DFT (r2SCAN) predicts that a (100)-oriented orthorhombic PdNiGeSi surface (space group No. 31) (8.3 Å thick film) has a density of states within about 0.2 eV of the Fermi level of 0.408 states/eV per atom.